First-principles data

BeZn₂CdS₄ in No. 111 | PET-OMAD-S+D3(BJ) (machine-learned potential) (remark: without LO-TO splitting) | highest-frequency Γ mode without LO–TO splitting: 523 cm⁻¹
ordered Mg₀.₂₅Hg₀.₁₂₅Zn₀.₆₂₅Se in No. 156, +3% [112̄0] uniaxial strain, lateral dimensions fixed | SevenNet-0 (machine-learned potential) (remark: without LO-TO splitting) | highest-frequency Γ mode without LO–TO splitting: 270 cm⁻¹
Ni₄Zn₃Al in No. 139, at p = 2.5 GPa | PBEsol (remark: without LO-TO splitting) | highest-frequency Γ mode without LO–TO splitting: 343 cm⁻¹
ordered Mg₀.₅Zn₀.₅S₀.₂₅Te₀.₇₅ in No. 25, at the lattice parameters of Mg₂Cd₂STe₃ | r²SCAN (remark: without LO-TO splitting) | highest-frequency Γ mode without LO–TO splitting: 295 cm⁻¹